First-principles data

At the r²SCAN+rVV10 level, wurtzite Al0.75Sc0.25N containing 8.33 at.% lanthanum relative to total cations ((0001) film at -1% biaxial strain, one quasi-random Al32Sc12La4N48 cell, lowest unconstrained path found for polarization reversal in 48 formula units) (remark: not checked against measurements) shows a polarization switching barrier of 61.6 meV per formula unit.

According to optB88-vdW//rev-vdW-DF2, the loss of one H atom from adsorbed CH3CCH to the Al/Co-terminated CoAl(110) surface, leaving CH3CC* and H* (remark: the same calculation in rev-vdW-DF2 missed its lab check) has a reaction barrier measured from the adsorbed reactant of 1.03 eV and a transition-state energy referenced to the vapor-phase reactant of -1.75 eV.

According to r²SCAN+rVV10 on rescaled rev-vdW-DF2 geometries, outward diffusion of H at the Rh(100) surface (1.7 H atoms/nm², from its most stable site up to 2.15 Å deep to that on the surface) has an energy barrier for the entire pathway, neglecting zero-point vibrational energy of 0.28 eV.

According to BEEF-vdW on rev-vdW-DF2 geometries, an ordered monolayer of the sulfonic acid C8H18O3S (R-SO3H → RSO3* + H*, R = octyl, H* on a surface anion) on bare (-111) surface of the monoclinic polymorph of HfO2 (4.58 molecules per nm², 2 per cell) (remark: this kind of calculation missed its lab check; such changes were mostly too negative) has a surface-dipole contribution to the work function change on coating (vacuum-level step, no band bending) of -0.55 eV.